DFT results

compound, system, method, remark, result
amorphous gallium zinc oxide with an atomic Ga:Zn ratio of 2:1, "O atom (bonded to 2 Ga and 2 Zn; 2.98 Å from the defect) at interstitial H (charge -1; as H on metal; nearest metals Ga at 1.6 Å, Ga at 2.1 Å, Ga at 2.9 Å, Zn at 3.1 Å and Zn at 3.2 Å)", HSE06 on r²SCAN geometries, "such values missed their lab check; a learned potential made the glass; usually not the lowest form at this charge; includes a lasting rearrangement of the glass; the sign means little, as η is near 1", ¹⁷O quadrupolar coupling constant C_Q 4.32 MHz
"amorphous multicomponent oxide with In, Ga and Zn cations in a mole ratio of 3:1:2", "O atom (bonded to 1 In, 1 Ga and 1 Zn; 1.62 Å from the defect) at an O vacancy holding two H (charge +2; as one H on metal and a hydroxyl; the missing O was bonded to 2 In, 1 Ga and 1 Zn; nearest metals In at 2.0 Å, In at 2.2 Å, Ga at 2.2 Å, Zn at 2.9 Å and Ga at 3.4 Å)", DFT (r2SCAN), such values missed their lab check; a learned potential made the glass, ¹⁷O quadrupolar coupling constant C_Q 3.24 MHz; EFG tensor asymmetry 0.39